Relaxed structures from a DFT study of the reaction ZnEt2 → ZnEt* + Et* (dissociative adsorption) on bare Cu2O(111)

They can include metastable forms, forms that only their symmetry keeps from distorting, and reference structures, such as a clean host or a free molecule. Many lattices were held, and may come from another functional. Learned potentials proposed many of the starting structures, and made any amorphous part.

A slab (4 C, 64 Cu, 10 H, 32 O and 1 Zn atoms), relaxed in r2SCAN+rVV10 with the first 48 atoms held:
111
Lattice="11.9648 0 0 -5.9824 10.3618 0 0 0 27.5" pbc="T T F"
O 3.5 1.739 6
O 9.482 1.739 6
O 0.509 6.92 6
O 6.491 6.92 6
Cu -1.04 2.603 6.627
Cu 4.942 2.603 6.627
Cu -4.031 7.784 6.627
Cu 1.951 7.784 6.627
Cu 3.378 0.077 6.687
Cu 9.361 0.077 6.687
Cu 2.124 2.662 6.716
Cu 8.107 2.662 6.716
Cu 0.387 5.258 6.687
Cu 6.369 5.258 6.687
Cu -0.867 7.843 6.716
Cu 5.116 7.843 6.716
O 0.505 3.472 7.111
O 6.487 3.472 7.111
O -2.486 8.653 7.111
O 3.496 8.653 7.111
Cu -2.011 4.684 7.224
Cu 3.971 4.684 7.224
Cu -5.002 9.865 7.224
Cu 0.98 9.865 7.224
O -0.15 0.395 8.472
O 5.833 0.395 8.472
O -3.141 5.576 8.472
O 2.841 5.576 8.472
Cu 0.05 3.676 8.914
Cu 6.032 3.676 8.914
Cu -2.941 8.857 8.914
Cu 3.041 8.857 8.914
Cu 1.334 1.229 9.211
Cu 4.325 1.218 9.158
Cu 7.316 1.229 9.211
Cu 10.307 1.218 9.158
Cu -1.658 6.41 9.211
Cu 1.334 6.399 9.158
Cu 4.325 6.41 9.211
Cu 7.316 6.399 9.158
Cu 2.772 3.872 9.252
Cu 8.754 3.872 9.252
Cu -0.219 9.053 9.252
Cu 5.763 9.053 9.252
O 2.842 2.11 9.836
O 8.824 2.11 9.836
O -0.149 7.291 9.836
O 5.833 7.291 9.836
O 5.731 3.723 10.748
O -0.254 3.901 10.734
O 2.766 9.074 10.736
O -3.239 8.887 10.753
Cu 4.266 4.702 11.32
Cu -4.701 9.877 11.323
Cu -0.211 2.184 11.426
Cu 1.266 4.762 11.361
Cu 2.789 7.354 11.424
Cu 4.269 9.966 11.356
Cu 5.74 2.009 11.464
Cu 7.217 4.554 11.487
Cu -1.772 4.676 11.47
Cu -3.256 7.164 11.453
Cu -1.748 9.738 11.467
Cu 1.264 9.864 11.49
Cu 2.736 1.867 11.656
Cu 8.768 2.055 11.672
Cu 5.748 7.004 11.657
Cu -0.104 7.238 11.659
O -0.187 0.44 12.007
O 2.786 5.609 12.008
O 5.699 0.286 12.16
O 8.669 5.461 12.199
O 2.584 1.515 13.471
O 8.784 2.014 13.512
Cu 2.934 4.42 13.471
O 5.646 6.636 13.479
O -0.064 7.185 13.491
Cu 5.883 9.598 13.459
Cu -1.802 7.812 13.673
Cu 1.514 8.121 13.745
Cu 8.918 0.199 13.82
Cu -1.615 2.948 13.796
Cu -0.085 5.368 13.808
Cu -3.51 10.064 13.819
Cu 7.097 2.637 13.905
Cu 1.231 2.699 13.864
Cu 5.461 4.852 13.938
Cu 4.309 7.829 13.895
Cu 5.581 0.026 13.998
Cu 4.11 2.4 14.02
Cu -2.804 5.31 14.01
Cu 7.143 7.586 13.979
O -0.121 3.699 14.491
O 2.985 8.884 14.475
O -3.309 8.405 14.572
O 5.568 3.209 14.683
H -0.079 9.256 15.345
H 4.442 0.081 15.508
H 8.08 5.687 15.554
H -2.141 5.019 15.699
C -0.829 9.752 16.03
C -3.057 5.385 16.243
Zn -2.01 8.171 16.335
H 8.528 4.488 16.746
H 6.35 1.04 16.842
C 5.889 0.1 17.164
C -2.686 6.538 17.174
H 0.698 9.822 17.561
H -3.574 6.812 17.757
H -1.945 6.182 17.898
H 5.21 0.332 17.988

A slab (4 C, 64 Cu, 10 H, 32 O and 1 Zn atoms), relaxed in r2SCAN+rVV10 with the first 48 atoms held:
111
Lattice="11.9648 0 0 -5.9824 10.3618 0 0 0 27.5" pbc="T T F"
O 3.5 1.739 6
O 9.482 1.739 6
O 0.509 6.92 6
O 6.491 6.92 6
Cu -1.04 2.603 6.627
Cu 4.942 2.603 6.627
Cu -4.031 7.784 6.627
Cu 1.951 7.784 6.627
Cu 3.378 0.077 6.687
Cu 9.361 0.077 6.687
Cu 2.124 2.662 6.716
Cu 8.107 2.662 6.716
Cu 0.387 5.258 6.687
Cu 6.369 5.258 6.687
Cu -0.867 7.843 6.716
Cu 5.116 7.843 6.716
O 0.505 3.472 7.111
O 6.487 3.472 7.111
O -2.486 8.653 7.111
O 3.496 8.653 7.111
Cu -2.011 4.684 7.224
Cu 3.971 4.684 7.224
Cu -5.002 9.865 7.224
Cu 0.98 9.865 7.224
O -0.15 0.395 8.472
O 5.833 0.395 8.472
O -3.141 5.576 8.472
O 2.841 5.576 8.472
Cu 0.05 3.676 8.914
Cu 6.032 3.676 8.914
Cu -2.941 8.857 8.914
Cu 3.041 8.857 8.914
Cu 1.334 1.229 9.211
Cu 4.325 1.218 9.158
Cu 7.316 1.229 9.211
Cu 10.307 1.218 9.158
Cu -1.658 6.41 9.211
Cu 1.334 6.399 9.158
Cu 4.325 6.41 9.211
Cu 7.316 6.399 9.158
Cu 2.772 3.872 9.252
Cu 8.754 3.872 9.252
Cu -0.219 9.053 9.252
Cu 5.763 9.053 9.252
O 2.842 2.11 9.836
O 8.824 2.11 9.836
O -0.149 7.291 9.836
O 5.833 7.291 9.836
O -0.257 3.911 10.735
O 2.761 9.068 10.74
O 5.741 3.713 10.751
O -3.243 8.887 10.753
Cu 4.269 4.693 11.312
Cu 4.27 9.971 11.335
Cu -0.202 2.195 11.422
Cu 1.269 4.755 11.373
Cu 2.773 7.351 11.439
Cu -4.695 9.868 11.352
Cu 5.745 2.003 11.483
Cu 7.221 4.55 11.498
Cu -1.775 4.685 11.476
Cu -3.263 7.166 11.454
Cu -1.748 9.737 11.469
Cu 1.257 9.848 11.499
Cu 5.713 7.001 11.647
Cu 2.754 1.916 11.662
Cu 8.804 2.027 11.668
Cu -0.105 7.217 11.659
O -0.175 0.447 11.991
O 2.79 5.601 12.013
O 5.703 0.279 12.164
O 8.666 5.47 12.214
O 2.631 1.614 13.484
O 8.864 1.932 13.503
Cu 3.002 4.438 13.489
O 5.583 6.654 13.466
O -0.101 7.153 13.49
Cu 5.676 9.663 13.484
Cu -1.826 7.874 13.561
Cu -1.563 2.89 13.82
Cu -0.124 5.351 13.837
Cu 1.463 8.102 13.792
Cu -3.494 10.164 13.784
Cu 9.008 0.124 13.86
Cu 7.21 2.661 13.872
Cu 1.253 2.751 13.899
Cu 5.509 4.87 13.94
Cu 7.057 7.638 13.926
Cu 4.2 2.434 14.028
Cu -2.858 5.158 14.015
Cu 4.245 7.809 13.96
Cu -0.56 10.267 13.975
O -3.377 8.46 14.489
O -0.122 3.699 14.557
O 2.922 8.837 14.578
O 5.685 3.229 14.666
H -2.152 4.859 15.674
H 8.016 5.379 15.657
C -0.818 9.806 15.817
H -0.571 8.713 15.867
Zn -2.42 7.948 16.085
H -1.891 9.992 16.067
C 8.916 5.165 16.279
H 1.121 10.33 16.61
C 6.051 0.166 16.834
H 5.897 1.247 16.761
H 8.658 4.251 16.825
C -2.683 6.354 17.171
H -1.786 6.128 17.752
H -3.491 6.541 17.885
H -0.117 10.224 17.871

A slab (4 C, 64 Cu, 10 H, 32 O and 1 Zn atoms), relaxed in r2SCAN+rVV10 with the first 48 atoms held:
111
Lattice="11.9648 0 0 -5.9824 10.3618 0 0 0 27.5" pbc="T T F"
O 3.5 1.739 6
O 9.482 1.739 6
O 0.509 6.92 6
O 6.491 6.92 6
Cu -1.04 2.603 6.627
Cu 4.942 2.603 6.627
Cu -4.031 7.784 6.627
Cu 1.951 7.784 6.627
Cu 3.378 0.077 6.687
Cu 9.361 0.077 6.687
Cu 2.124 2.662 6.716
Cu 8.107 2.662 6.716
Cu 0.387 5.258 6.687
Cu 6.369 5.258 6.687
Cu -0.867 7.843 6.716
Cu 5.116 7.843 6.716
O 0.505 3.472 7.111
O 6.487 3.472 7.111
O -2.486 8.653 7.111
O 3.496 8.653 7.111
Cu -2.011 4.684 7.224
Cu 3.971 4.684 7.224
Cu -5.002 9.865 7.224
Cu 0.98 9.865 7.224
O -0.15 0.395 8.472
O 5.833 0.395 8.472
O -3.141 5.576 8.472
O 2.841 5.576 8.472
Cu 0.05 3.676 8.914
Cu 6.032 3.676 8.914
Cu -2.941 8.857 8.914
Cu 3.041 8.857 8.914
Cu 1.334 1.229 9.211
Cu 4.325 1.218 9.158
Cu 7.316 1.229 9.211
Cu 10.307 1.218 9.158
Cu -1.658 6.41 9.211
Cu 1.334 6.399 9.158
Cu 4.325 6.41 9.211
Cu 7.316 6.399 9.158
Cu 2.772 3.872 9.252
Cu 8.754 3.872 9.252
Cu -0.219 9.053 9.252
Cu 5.763 9.053 9.252
O 2.842 2.11 9.836
O 8.824 2.11 9.836
O -0.149 7.291 9.836
O 5.833 7.291 9.836
O 5.721 3.903 10.74
O -3.294 8.968 10.742
O 2.71 9.126 10.723
O -0.18 3.638 10.762
Cu 1.249 4.681 11.338
Cu 7.315 4.696 11.297
Cu -1.777 9.913 11.272
Cu 5.699 2.194 11.445
Cu 4.218 4.784 11.373
Cu -3.183 7.234 11.392
Cu 2.682 7.386 11.361
Cu 1.218 10.001 11.399
Cu -0.206 1.94 11.544
Cu -1.637 4.548 11.458
Cu -4.774 9.765 11.538
Cu 4.236 9.883 11.484
Cu 2.785 1.842 11.657
Cu 8.686 2.176 11.663
Cu -0.222 7.079 11.667
Cu 5.683 7.21 11.658
O 5.669 0.454 12.042
O -3.109 5.499 12.033
O 2.703 5.658 11.998
O 11.714 0.241 12.329
O 2.831 1.495 13.483
O 8.535 2.288 13.498
Cu 2.596 4.558 13.547
O -0.228 6.837 13.508
O 5.432 7.153 13.481
Cu 3.881 8.201 13.457
Cu -0.694 9.694 13.512
Cu 7.814 5.451 13.62
Cu 8.478 0.466 13.765
Cu 10.267 2.879 13.77
Cu 1.352 2.503 13.916
Cu 4.145 2.7 13.947
Cu 6.96 3.13 13.937
Cu -0.015 5.037 13.86
Cu 7.102 7.802 13.939
Cu 1.107 8.051 13.869
Cu -3.156 10.064 13.927
Cu 5.417 5.379 13.978
Cu -1.813 7.643 14.005
Cu 11.297 0.088 14.17
O 2.501 9.105 14.366
O -0.108 3.359 14.505
O -3.315 8.406 14.637
O 5.425 3.723 14.681
H 3.045 6.047 15.249
H -0.662 1.46 15.836
Zn 4.152 8.956 15.773
C 11.25 0.399 16.134
H 1.442 0.113 16.271
C 2.853 6.364 16.295
H 1.866 6.841 16.29
H 10.381 0.422 16.824
H 4.918 6.777 16.792
C 3.952 7.297 16.802
H 2.774 5.442 16.883
C -5.431 10.354 16.895
H 6.517 9.304 17.205
H 0.686 0.605 17.793
H 3.761 7.551 17.852

A slab (4 C, 64 Cu, 10 H, 32 O and 1 Zn atoms), relaxed in r2SCAN+rVV10 with the first 48 atoms held:
111
Lattice="11.9648 0 0 -5.9824 10.3618 0 0 0 27.5" pbc="T T F"
O 3.5 1.739 6
O 9.482 1.739 6
O 0.509 6.92 6
O 6.491 6.92 6
Cu -1.04 2.603 6.627
Cu 4.942 2.603 6.627
Cu -4.031 7.784 6.627
Cu 1.951 7.784 6.627
Cu 3.378 0.077 6.687
Cu 9.361 0.077 6.687
Cu 2.124 2.662 6.716
Cu 8.107 2.662 6.716
Cu 0.387 5.258 6.687
Cu 6.369 5.258 6.687
Cu -0.867 7.843 6.716
Cu 5.116 7.843 6.716
O 0.505 3.472 7.111
O 6.487 3.472 7.111
O -2.486 8.653 7.111
O 3.496 8.653 7.111
Cu -2.011 4.684 7.224
Cu 3.971 4.684 7.224
Cu -5.002 9.865 7.224
Cu 0.98 9.865 7.224
O -0.15 0.395 8.472
O 5.833 0.395 8.472
O -3.141 5.576 8.472
O 2.841 5.576 8.472
Cu 0.05 3.676 8.914
Cu 6.032 3.676 8.914
Cu -2.941 8.857 8.914
Cu 3.041 8.857 8.914
Cu 1.334 1.229 9.211
Cu 4.325 1.218 9.158
Cu 7.316 1.229 9.211
Cu 10.307 1.218 9.158
Cu -1.658 6.41 9.211
Cu 1.334 6.399 9.158
Cu 4.325 6.41 9.211
Cu 7.316 6.399 9.158
Cu 2.772 3.872 9.252
Cu 8.754 3.872 9.252
Cu -0.219 9.053 9.252
Cu 5.763 9.053 9.252
O 2.842 2.11 9.836
O 8.824 2.11 9.836
O -0.149 7.291 9.836
O 5.833 7.291 9.836
O 5.727 3.895 10.741
O -3.299 8.966 10.74
O 2.721 9.126 10.726
O -0.18 3.632 10.762
Cu 1.246 4.687 11.325
Cu 7.318 4.696 11.298
Cu -1.777 9.909 11.262
Cu 5.703 2.184 11.443
Cu 4.224 4.785 11.363
Cu -3.183 7.233 11.39
Cu 2.703 7.391 11.374
Cu 1.225 9.998 11.395
Cu -1.636 4.547 11.454
Cu -4.778 9.759 11.544
Cu 4.241 9.882 11.495
Cu -0.203 1.935 11.551
Cu 2.79 1.831 11.657
Cu 8.706 2.188 11.663
Cu -0.218 7.074 11.666
Cu 5.676 7.208 11.657
O 5.673 0.443 12.038
O -3.105 5.5 12.033
O 2.706 5.657 11.99
O 11.718 0.237 12.344
O 2.84 1.447 13.478
O 8.571 2.309 13.498
Cu 2.616 4.491 13.483
O -0.214 6.823 13.508
O 5.426 7.131 13.482
Cu 3.898 8.184 13.533
Cu -0.705 9.665 13.491
Cu 7.818 5.436 13.621
Cu 8.503 0.484 13.734
Cu -1.661 2.884 13.78
Cu 1.115 8.046 13.849
Cu 1.373 2.468 13.919
Cu 4.158 2.651 13.938
Cu 6.978 3.116 13.929
Cu 0.023 5.028 13.864
Cu 7.094 7.777 13.944
Cu -3.155 10.019 13.927
Cu 5.414 5.349 13.96
Cu -1.807 7.613 14.005
Cu 11.314 0.094 14.193
O 2.494 9.123 14.324
O -0.067 3.352 14.513
O -3.315 8.362 14.64
O 5.431 3.688 14.659
H 2.555 6.391 15.618
H -0.484 1.488 15.832
Zn 4.085 9.079 15.83
C 11.341 0.441 16.149
H 4.173 5.848 16.085
H -4.485 10.306 16.255
C 3.256 6.318 16.465
H 10.488 0.547 16.848
C -5.371 10.298 16.899
C 3.541 7.683 17.091
H 2.814 5.611 17.178
H 6.478 9.268 17.25
H 2.63 8.07 17.567
H 0.827 0.565 17.77
H 4.283 7.58 17.89

A slab (4 C, 64 Cu, 10 H, 32 O and 1 Zn atoms), relaxed in r2SCAN+rVV10 with the first 48 atoms held:
111
Lattice="11.9648 0 0 -5.9824 10.3618 0 0 0 27.5" pbc="T T F"
O 3.5 1.739 6
O 9.482 1.739 6
O 0.509 6.92 6
O 6.491 6.92 6
Cu -1.04 2.603 6.627
Cu 4.942 2.603 6.627
Cu -4.031 7.784 6.627
Cu 1.951 7.784 6.627
Cu 3.378 0.077 6.687
Cu 9.361 0.077 6.687
Cu 2.124 2.662 6.716
Cu 8.107 2.662 6.716
Cu 0.387 5.258 6.687
Cu 6.369 5.258 6.687
Cu -0.867 7.843 6.716
Cu 5.116 7.843 6.716
O 0.505 3.472 7.111
O 6.487 3.472 7.111
O -2.486 8.653 7.111
O 3.496 8.653 7.111
Cu -2.011 4.684 7.224
Cu 3.971 4.684 7.224
Cu -5.002 9.865 7.224
Cu 0.98 9.865 7.224
O -0.15 0.395 8.472
O 5.833 0.395 8.472
O -3.141 5.576 8.472
O 2.841 5.576 8.472
Cu 0.05 3.676 8.914
Cu 6.032 3.676 8.914
Cu -2.941 8.857 8.914
Cu 3.041 8.857 8.914
Cu 1.334 1.229 9.211
Cu 4.325 1.218 9.158
Cu 7.316 1.229 9.211
Cu 10.307 1.218 9.158
Cu -1.658 6.41 9.211
Cu 1.334 6.399 9.158
Cu 4.325 6.41 9.211
Cu 7.316 6.399 9.158
Cu 2.772 3.872 9.252
Cu 8.754 3.872 9.252
Cu -0.219 9.053 9.252
Cu 5.763 9.053 9.252
O 2.842 2.11 9.836
O 8.824 2.11 9.836
O -0.149 7.291 9.836
O 5.833 7.291 9.836
O 5.785 3.851 10.742
O 2.74 8.956 10.744
O -3.293 9.081 10.73
O -0.239 3.693 10.761
Cu 1.282 4.621 11.32
Cu 7.283 4.785 11.324
Cu 1.239 9.889 11.316
Cu 5.758 2.137 11.436
Cu -1.696 4.67 11.356
Cu 2.781 7.225 11.405
Cu -3.219 7.367 11.428
Cu -1.782 9.932 11.388
Cu -0.277 1.986 11.521
Cu 4.28 4.645 11.468
Cu 4.239 9.754 11.504
Cu -4.779 9.883 11.511
Cu 8.73 1.82 11.655
Cu 2.756 2.099 11.669
Cu -0.319 7.07 11.658
Cu 5.836 7.169 11.652
O 5.726 0.397 12.03
O -3.149 5.62 12.008
O 2.765 5.505 12.075
O 11.654 0.28 12.286
Cu 8.619 4.412 13.448
O 8.618 1.415 13.471
O 2.684 2.141 13.51
O -0.51 6.788 13.49
O 5.874 7.014 13.474
Cu 0.001 9.618 13.513
Cu 1.901 5.125 13.716
Cu 4.162 7.747 13.712
Cu 2.738 0.323 13.816
Cu 4.326 2.933 13.795
Cu 6.02 5.192 13.803
Cu -4.609 8.087 13.789
Cu 7.221 2.525 13.915
Cu 10.05 2.484 13.945
Cu -1.829 8.003 13.877
Cu 2.509 9.975 13.878
Cu 1.049 2.848 13.952
Cu -0.537 5.025 14.014
Cu 1.095 7.537 14.002
Cu 5.67 10.329 14.146
O 5.872 3.538 14.507
O 2.631 8.293 14.539
O -3.199 9.004 14.459
O -0.525 3.357 14.687
H 4.042 5.703 15.643
Zn 5.561 8.515 15.715
H 0.128 1.225 15.816
C 11.644 0.262 16.118
H 9.609 1.044 16.182
C 4.11 6.117 16.661
H 6.271 6.307 16.674
C 10.312 0.51 16.83
H 3.211 6.719 16.816
H -5.548 10.223 16.816
C 5.388 6.933 16.851
H 3.832 9.943 17.132
H 4.073 5.26 17.344
H 10.457 1.115 17.731
H 5.46 7.283 17.889

A slab (4 C, 64 Cu, 10 H, 32 O and 1 Zn atoms), relaxed in r2SCAN+rVV10 with the first 48 atoms held:
111
Lattice="11.9648 0 0 -5.9824 10.3618 0 0 0 27.5" pbc="T T F"
O 3.5 1.739 6
O 9.482 1.739 6
O 0.509 6.92 6
O 6.491 6.92 6
Cu -1.04 2.603 6.627
Cu 4.942 2.603 6.627
Cu -4.031 7.784 6.627
Cu 1.951 7.784 6.627
Cu 3.378 0.077 6.687
Cu 9.361 0.077 6.687
Cu 2.124 2.662 6.716
Cu 8.107 2.662 6.716
Cu 0.387 5.258 6.687
Cu 6.369 5.258 6.687
Cu -0.867 7.843 6.716
Cu 5.116 7.843 6.716
O 0.505 3.472 7.111
O 6.487 3.472 7.111
O -2.486 8.653 7.111
O 3.496 8.653 7.111
Cu -2.011 4.684 7.224
Cu 3.971 4.684 7.224
Cu -5.002 9.865 7.224
Cu 0.98 9.865 7.224
O -0.15 0.395 8.472
O 5.833 0.395 8.472
O -3.141 5.576 8.472
O 2.842 5.576 8.472
Cu 0.05 3.676 8.914
Cu 6.032 3.676 8.914
Cu -2.941 8.857 8.914
Cu 3.041 8.857 8.914
Cu 1.334 1.229 9.211
Cu 4.325 1.218 9.158
Cu 7.316 1.229 9.211
Cu 10.308 1.218 9.158
Cu -1.658 6.41 9.211
Cu 1.334 6.399 9.158
Cu 4.325 6.41 9.211
Cu 7.316 6.399 9.158
Cu 2.772 3.872 9.252
Cu 8.754 3.872 9.252
Cu -0.219 9.053 9.252
Cu 5.763 9.053 9.252
O 2.842 2.11 9.836
O 8.824 2.11 9.836
O -0.149 7.291 9.836
O 5.833 7.291 9.836
O -3.335 8.902 10.733
O 2.788 9.164 10.734
O -0.16 3.82 10.758
O 5.767 3.809 10.758
Cu 4.277 4.771 11.316
Cu 1.195 9.897 11.344
Cu 5.7 2.067 11.388
Cu -1.656 4.676 11.432
Cu 1.305 4.774 11.383
Cu -3.25 7.187 11.44
Cu 2.815 7.45 11.435
Cu -1.842 9.756 11.421
Cu -0.141 2.126 11.52
Cu 7.278 4.624 11.476
Cu -4.751 9.842 11.478
Cu 4.295 9.963 11.468
Cu 5.7 7.13 11.648
Cu 2.833 1.962 11.667
Cu 8.934 2.201 11.666
Cu -0.056 7.339 11.664
O 5.616 0.322 12.012
O 2.793 5.697 11.995
O 8.79 5.472 12.137
O -0.193 0.41 12.229
O 2.882 1.786 13.508
O 9.058 2.346 13.506
O 5.579 6.992 13.477
O 0.041 7.434 13.497
Cu 6.605 0.593 13.597
Cu 3.133 4.692 13.56
Cu 7.158 7.935 13.676
Cu -1.681 8.049 13.719
Cu 4.225 8.203 13.793
Cu -3.238 10.341 13.796
Cu 1.489 2.924 13.914
Cu 7.363 2.923 13.938
Cu -1.333 3.215 13.896
Cu 5.598 5.186 13.876
Cu 0.073 5.617 13.867
Cu 1.494 8.51 13.874
Cu 8.985 0.573 13.978
Cu 4.418 2.684 13.997
Cu -2.654 5.534 13.955
Cu 5.979 10.317 14.039
O -3.275 8.63 14.414
O 5.842 3.568 14.65
O 0.171 3.951 14.565
O 2.982 9.252 14.588
H 7.985 5.624 15.281
H 0.92 0.468 15.602
H -2.239 6.273 15.563
H 5.382 9.744 15.707
C -3.239 6.023 16.025
Zn -3.997 7.849 16.282
C -5.773 10.278 16.272
H -0.318 0.707 16.818
H 9.325 4.053 16.792
C 8.908 5.003 17.145
C -5.004 9.293 17.152
H 7.948 4.786 17.62
H -4.293 9.861 17.765
H -2.385 5.39 17.916
H 6.257 8.838 17.858

A slab (64 Cu and 32 O atoms), relaxed in r2SCAN+rVV10 with the first 48 atoms held:
96
Lattice="11.9648 0 0 -5.9824 10.3618 0 0 0 27.5" pbc="T T F"
O 3.5 1.739 6
O 9.482 1.739 6
O 0.509 6.92 6
O 6.491 6.92 6
Cu -1.04 2.603 6.627
Cu 4.942 2.603 6.627
Cu -4.031 7.784 6.627
Cu 1.951 7.784 6.627
Cu 3.378 0.077 6.687
Cu 9.361 0.077 6.687
Cu 2.124 2.662 6.716
Cu 8.107 2.662 6.716
Cu 0.387 5.258 6.687
Cu 6.369 5.258 6.687
Cu -0.867 7.843 6.716
Cu 5.116 7.843 6.716
O 0.505 3.472 7.111
O 6.487 3.472 7.111
O -2.486 8.653 7.111
O 3.496 8.653 7.111
Cu -2.011 4.684 7.224
Cu 3.971 4.684 7.224
Cu -5.002 9.865 7.224
Cu 0.98 9.865 7.224
O -0.15 0.395 8.472
O 5.833 0.395 8.472
O -3.141 5.576 8.472
O 2.841 5.576 8.472
Cu 0.05 3.676 8.914
Cu 6.032 3.676 8.914
Cu -2.941 8.857 8.914
Cu 3.041 8.857 8.914
Cu 1.334 1.229 9.211
Cu 4.325 1.218 9.158
Cu 7.316 1.229 9.211
Cu 10.307 1.218 9.158
Cu -1.658 6.41 9.211
Cu 1.334 6.399 9.158
Cu 4.325 6.41 9.211
Cu 7.316 6.399 9.158
Cu 2.772 3.872 9.252
Cu 8.754 3.872 9.252
Cu -0.219 9.053 9.252
Cu 5.763 9.053 9.252
O 2.842 2.11 9.836
O 8.824 2.11 9.836
O -0.149 7.291 9.836
O 5.833 7.291 9.836
O -0.265 3.739 10.739
O 5.75 3.795 10.74
O -3.238 8.973 10.731
O 2.719 8.953 10.74
Cu 1.226 4.668 11.347
Cu 4.246 4.71 11.312
Cu 7.286 4.706 11.275
Cu -4.746 9.905 11.279
Cu -1.713 9.899 11.266
Cu -0.236 2.014 11.442
Cu 5.733 2.071 11.434
Cu -3.225 7.249 11.42
Cu 2.753 7.225 11.432
Cu 4.209 9.836 11.413
Cu 1.25 9.853 11.438
Cu -1.735 4.621 11.452
Cu 2.749 1.766 11.67
Cu 8.725 1.95 11.666
Cu 5.714 6.992 11.671
Cu -0.199 7.068 11.667
O 11.702 0.291 12.12
O 5.733 0.355 12.119
O 2.734 5.49 12.075
O 8.757 5.532 12.113
Cu 2.847 4.002 13.256
Cu 6.037 9.19 13.297
O 2.658 1.101 13.443
O 8.647 1.772 13.509
O 5.567 6.434 13.467
O -0.187 6.743 13.5
Cu -0.686 9.429 13.454
Cu 8.109 4.532 13.603
Cu 1.259 2.248 13.836
Cu 10.235 2.667 13.798
Cu -0.098 4.928 13.801
Cu 4.189 7.62 13.803
Cu 1.287 7.809 13.802
Cu 2.728 10.312 13.78
Cu -3.331 9.669 13.924
Cu 4.1 2.102 13.999
Cu 7.036 2.447 14.038
Cu 5.551 4.654 13.968
Cu 7.141 7.215 14.014
Cu -1.809 7.416 14.016
O -0.127 3.238 14.407
O 2.798 8.616 14.365
O 5.472 3.008 14.72
O -3.363 8.019 14.685

A slab (64 Cu and 32 O atoms), relaxed in r2SCAN+rVV10 with the first 48 atoms held:
96
Lattice="11.9648 0 0 -5.9824 10.3618 0 0 0 27.5" pbc="T T F"
O 3.5 1.739 6
O 9.482 1.739 6
O 0.509 6.92 6
O 6.491 6.92 6
Cu -1.04 2.603 6.627
Cu 4.942 2.603 6.627
Cu -4.031 7.784 6.627
Cu 1.951 7.784 6.627
Cu 3.378 0.077 6.687
Cu 9.361 0.077 6.687
Cu 2.124 2.662 6.716
Cu 8.107 2.662 6.716
Cu 0.387 5.258 6.687
Cu 6.369 5.258 6.687
Cu -0.867 7.843 6.716
Cu 5.116 7.843 6.716
O 0.505 3.472 7.111
O 6.487 3.472 7.111
O -2.486 8.653 7.111
O 3.496 8.653 7.111
Cu -2.011 4.684 7.224
Cu 3.971 4.684 7.224
Cu -5.002 9.865 7.224
Cu 0.98 9.865 7.224
O -0.15 0.395 8.472
O 5.833 0.395 8.472
O -3.141 5.576 8.472
O 2.841 5.576 8.472
Cu 0.05 3.676 8.914
Cu 6.032 3.676 8.914
Cu -2.941 8.857 8.914
Cu 3.041 8.857 8.914
Cu 1.334 1.229 9.211
Cu 4.325 1.218 9.158
Cu 7.316 1.229 9.211
Cu 10.307 1.218 9.158
Cu -1.658 6.41 9.211
Cu 1.334 6.399 9.158
Cu 4.325 6.41 9.211
Cu 7.316 6.399 9.158
Cu 2.772 3.872 9.252
Cu 8.754 3.872 9.252
Cu -0.219 9.053 9.252
Cu 5.763 9.053 9.252
O 2.842 2.11 9.836
O 8.824 2.11 9.836
O -0.149 7.291 9.836
O 5.833 7.291 9.836
O 5.647 3.937 10.717
O 2.659 9.117 10.718
O -0.21 3.735 10.75
O -3.202 8.913 10.751
Cu 7.257 4.678 11.284
Cu 1.248 4.757 11.292
Cu -1.744 9.936 11.291
Cu 4.269 9.858 11.287
Cu -0.16 2 11.403
Cu 5.634 2.238 11.447
Cu 4.176 4.838 11.397
Cu -3.154 7.179 11.405
Cu 2.645 7.419 11.449
Cu 1.187 10.018 11.396
Cu -1.698 4.566 11.46
Cu -4.689 9.747 11.459
Cu 2.746 1.878 11.666
Cu 8.552 2.197 11.662
Cu -0.246 7.059 11.666
Cu 5.563 7.377 11.663
O 11.773 0.274 12.074
O 5.672 0.511 12.074
O 8.779 5.452 12.073
O 2.68 5.693 12.079
Cu 10.59 0.502 13.534
O 2.706 1.602 13.509
O 8.245 2.365 13.495
Cu 2.262 4.57 13.547
Cu 7.593 5.683 13.531
O -0.283 6.782 13.508
O 5.255 7.547 13.496
Cu -0.728 9.756 13.547
Cu 8.225 0.567 13.936
Cu 1.138 2.486 13.939
Cu 9.99 2.833 13.883
Cu 3.983 2.883 13.888
Cu 6.717 3.338 13.868
Cu -0.21 4.973 13.881
Cu 5.232 5.749 13.936
Cu -1.851 7.668 13.937
Cu 7.001 8.014 13.882
Cu 0.992 8.065 13.886
Cu 3.727 8.519 13.869
Cu -3.2 10.155 13.881
O -0.358 3.293 14.533
O 5.193 4.052 14.533
O -3.347 8.474 14.532
O 2.202 9.232 14.535
